Hf(OH)₃F···H₂O precursor complex on the gas-phase protolysis pathway to Hf(OH)₄ + HF, singlet; ωB97X-D3(BJ); r(Hf–F) of the scissile bond: 1.93 Å; Mayer bond order of the reaction's scissile Hf–F bond: 0.94; r(H–O) of the scissile bond: 0.97 Å; Mayer bond order of the reaction's scissile H–O bond: 0.95; Hf-O bond distance (bond that forms during the reaction): 2.37 Å; Hf-O MBO (bond formed on reaction): 0.32